Crystal	Symmetry	Method	Result	experiment
ordered Cs0.5Li0.5Ni6TaO9	C2/m	r²SCAN+U	density 6.32 g/cm³; energy above competing phases 51 meV/atom	-
Ni3GaSb	P-6m2	DFT (r2SCAN)	density 8.81 g/cm³; energy above competing phases -9 meV/atom; cohesive energy 4.16 eV/atom; states at Fermi level 0.46 per eV per atom	Ni3GaSb (ε, hexagonal, P63/mmc): density 8.56 g/cm³ (calculated from lattice parameters, X-ray density)
Mg2Rh3Sb2	R3m	r²SCAN+rVV10	density 8.31 g/cm³; energy above competing phases -38 meV/atom; cohesive energy 4.45 eV/atom; states at Fermi level 0.18 per eV per atom	-
Ti2MoN3	P-3m1	DFT (r2SCAN)	density 6.70 g/cm³; energy above competing phases 107 meV/atom; cohesive energy 6.26 eV/atom; states at Fermi level 0.49 per eV per atom	-
Cu2ZnO4	I4_1/amd	r²SCAN+U	density 5.59 g/cm³; energy above competing phases 75 meV/atom	-
Li6CdZn5V5SbO24	P1	DFT-PBEsol	density 3.67 g/cm³	-
Co5Pt4	Cmcm	DFT (r2SCAN)	density 15.12 g/cm³; energy above competing phases 50 meV/atom; cohesive energy 5.24 eV/atom; states at Fermi level 0.76 per eV per atom	-
Ti16Ru15Ag	Fm-3m	DFT (r2SCAN)	density 8.52 g/cm³; energy above competing phases 35 meV/atom; cohesive energy 6.14 eV/atom; states at Fermi level 0.38 per eV per atom	-
NaSc6SiBr12	R-3	DFT (r2SCAN)	density 3.83 g/cm³; energy above competing phases 6 meV/atom; cohesive energy 4.06 eV/atom	-
MnTa35N18	Cm	DFT (r2SCAN)	density 15.41 g/cm³; energy above competing phases 17 meV/atom; cohesive energy 7.82 eV/atom; states at Fermi level 0.32 per eV per atom	-
Pt4Br7F9	Pm	rev-vdW-DF2	density 6.83 g/cm³; energy above competing phases 10 meV/atom	-
Ca3Mg8RuRh3	I4/mmm	DFT (r2SCAN)	density 4.05 g/cm³; energy above competing phases 64 meV/atom; cohesive energy 3.11 eV/atom; states at Fermi level 0.43 per eV per atom	-
Mg2Ti5ReN8	Immm	DFT (r2SCAN)	density 6.38 g/cm³; cohesive energy 6.04 eV/atom; states at Fermi level 0.34 per eV per atom	-
CaMnO2	R-3m	DFT (r2SCAN)	density 4.33 g/cm³; energy above competing phases 50 meV/atom; cohesive energy 5.26 eV/atom	-
Ag2ZnSiTe4	I-4	DFT (r2SCAN)	density 5.69 g/cm³; energy above competing phases -7 meV/atom; cohesive energy 2.85 eV/atom	-
Fe2N (diiron nitride)	P-1	DFT (r2SCAN)	density 6.81 g/cm³; energy above competing phases 88 meV/atom; cohesive energy 4.73 eV/atom; states at Fermi level 0.47 per eV per atom	Fe2N (phase not stated): density 7.08 g/cm³ (X-ray density)
MgSbF5	P2_1/c	DFT (r2SCAN)	density 4.17 g/cm³; energy above competing phases 39 meV/atom; cohesive energy 4.26 eV/atom	-
ZnMo3S4	P1	DFT (r2SCAN)	density 5.62 g/cm³; energy above competing phases 12 meV/atom; cohesive energy 4.56 eV/atom	-
GaB6	R-3m	DFT (r2SCAN)	density 3.48 g/cm³; cohesive energy 5.62 eV/atom; states at Fermi level 0.073 per eV per atom	-
W7Tc5Zn2Si22	Cmmm	DFT (r2SCAN)	density 8.81 g/cm³; energy above competing phases 19 meV/atom; cohesive energy 5.73 eV/atom; states at Fermi level 0.13 per eV per atom	-
KCrP	P4/nmm	r²SCAN+rVV10	density 2.39 g/cm³; energy above competing phases -11 meV/atom; cohesive energy 3.20 eV/atom; states at Fermi level 0.39 per eV per atom	-
MgAs2	I4122	DFT (r2SCAN)	density 3.98 g/cm³; energy above competing phases 46 meV/atom; cohesive energy 2.91 eV/atom	-
Ta4C3As2	P-3m1	DFT (r2SCAN)	density 12.39 g/cm³; energy above competing phases 128 meV/atom; cohesive energy 7.22 eV/atom; states at Fermi level 0.32 per eV per atom	-
TaN (tantalum mononitride)	Pm	revTPSS	density 14.65 g/cm³; states at Fermi level 0.08 per eV per atom	TaN (hexagonal, P-62m): density 14.36 g/cm³ (theoretical density)
V2O5 (vanadia)	Pnma	DFT (r2SCAN)	density 3.37 g/cm³; cohesive energy 5.79 eV/atom	V2O5 (Pmmn): cohesive energy 5.6292 eV per atom (0 K); V2O5 (rhombic, Pmmn): density 3.357 g/cm³ (291 K)
Sc(SH)S	P3m1	DFT (r2SCAN)	density 2.41 g/cm³; energy above competing phases 59 meV/atom; cohesive energy 4.43 eV/atom	-
ScAu2Al	P6_3/mmc	DFT (r2SCAN)	density 10.57 g/cm³; energy above competing phases 9 meV/atom; cohesive energy 4.37 eV/atom; states at Fermi level 0.50 per eV per atom	-
Ba3Ge2Si2Se	I4cm	DFT (r2SCAN)	density 4.62 g/cm³; energy above competing phases -11 meV/atom; cohesive energy 4.23 eV/atom	-
Mn4Co4Rh4SnSb3	Cmmm	DFT (r2SCAN)	density 9.63 g/cm³; energy above competing phases 55 meV/atom; cohesive energy 4.37 eV/atom; states at Fermi level 0.20 per eV per atom	-
Be15In2Ge15N32	P1	r²SCANh	density 5.21 g/cm³; energy above competing phases 46 meV/atom	-
cubic perovskite thallium magnesium trifluoride	-	r²SCAN+rVV10	density 7.13 g/cm³; energy above competing phases -4 meV/atom; cohesive energy 4.46 eV/atom	-
KBe4P3	Cmcm	DFT (r2SCAN)	density 2.38 g/cm³; cohesive energy 3.70 eV/atom	-